{"formula": "underdense amorphous InGaZnO4 of density 4.75 g/cm³", "case": "O atom (neighbours Zn at 1.96 Å (which has 4 O), In at 2.28 Å (5 O), In at 2.30 Å (6 O), In at 2.31 Å (3 O); 3.04 Å from the defect) at an O vacancy holding one H (charge -1; as H on metal; the missing O was bonded to 2 In and 1 Zn; nearest metals In at 1.4 Å, In at 2.4 Å, Zn at 2.6 Å, Ga at 3.1 Å and In at 3.7 Å)", "xc": "DFT (r2SCAN)", "remark": "not checked against measurements; a learned potential made the glass; metals trap two of the electrons, and in HSE06 such forms are almost never as stable as charge +1; without the cell's charged background, about 0.2 eV higher per unit of positive charge; with the core hole its sign may differ", "initial-state O 1s core-level shift (CLS) from the mean O binding energy in the defect-free film [eV]": -0.23, "O 1s BE shift (initial state only, same atom, defective minus pristine) [eV]": -0.54}
{"formula": "Mg at Hf's lattice site in an m-HfO2(010) stack between TiN(001) electrodes, excess O 3.7 nm⁻²", "case": "interface #1, 3.2 Å from the electrode's outermost atomic layer, in the monoclinic phase of HfO2, CN = 6 (O), 9.4×10¹³/cm²", "xc": "DFT (r2SCAN)", "remark": "one site in one model; not checked against measurements", "formation energy at the electrode's Fermi level (against hcp Mg and hcp Hf) [eV]": 1.98}
{"formula": "β-silicon nitride", "sg": "P63/m", "case": "H_i–C_Si complex, net magnetization 1 μB (q = -2), 0 μB (q = -3), metastable geometry for q = -3", "xc": "DFT (r2SCAN)", "remark": "it has rearranged away from the named sites; one charge is never the lowest (negative U); the carrier changes its orbital on the way; such barriers missed their lab check, and real ones can be far lower", "classical barrier for electron capture at charge state -2 (configuration-coordinate diagram) [eV]": 0.07, "Marcus barrier height for electron trapping at the defect with charge -2 [eV]": 0.04, "nonradiative hole capture barrier in the Marcus approximation, charge state -3 before capture [eV]": 0.55}
{"formula": "gas-phase reaction HfF4(OH2) → HfF4 + H2O", "xc": "CCSD(T)//PBE0-D3(BJ)", "remark": "not checked against measurements", "BDE at 298 K [kJ mol⁻¹]": 72.7}
{"formula": "nickel(II) telluride", "sg": "R-3m", "case": "r2SCAN-relaxed structure", "xc": "r2SCAN + SOC + Boltzmann transport with a constant relaxation time", "remark": "the same calculation in r2SCAN missed its lab check on Hall coefficients for a constant mean free path; without dispersion, so weakly bound layers or chains may lie too far apart", "ordinary RH at 295 K (H ∥ a, low-field limit, negative if electron-like) [×10⁻¹⁰ m³/C]": 1.60, "ordinary Hall coefficient R0 in the low-field limit (T = 295 K, H ∥ c, negative for electrons) [×10⁻¹⁰ m³/C]": 2.92, "295 K ordinary Hall coeff. (low field, avg. over directions, − for electrons, + for holes) [×10⁻¹⁰ m³/C]": 2.04}
{"formula": "low-density amorphous SiO2", "case": "one He atom", "xc": "r2SCAN on r2SCAN+rVV10 geometries", "remark": "not checked against measurements; the glass is a bond-switching model", "binding energy at the deepest site in the host (free gas as zero, negative if bound, median across 5 cells) [eV]": -0.01}
{"formula": "zinc-blende Si0.5Ge0.5", "sg": "F-43m", "case": "Rh_Si, ordered-alloy cell, N↑ − N↓ equivalent to 0 μB with defect charge +1 and 1 μB with defect charge 0", "xc": "HISS + one-dimensional multiphonon theory with HSE06 coupling", "remark": "the same atoms are lower as another defect; from an extrapolated curve; other routes probably dominate; such values missed their lab check badly, and real capture can be far faster", "direct multiphonon-emission cross section for conduction-band electron capture at 300 K, q = +1 [cm²]": 3.9e-24, "σp (direct multiphonon, 300 K, q = 0) [cm²]": 1e-18}
{"formula": "amorphous In-Zn oxide (In:Zn = 1:3)", "case": "In atom (with a share of the trapped electrons; neighbours O at 2.17, 2.22, 2.24 and 2.52 Å; nearest metal Zn at 2.82 Å; 1.39 Å from the defect) at an O vacancy (charge 0; the missing O was bonded to 2 In and 2 Zn; nearest metals In at 1.4 Å, Zn at 2.1 Å, In at 2.7 Å, Zn at 3.2 Å and Zn at 3.3 Å)", "xc": "DFT (r2SCAN)", "remark": "a learned potential made the glass; includes a lasting rearrangement of the glass", "ns(defect) − ns(no defect) within the same atom's sphere": 0.17}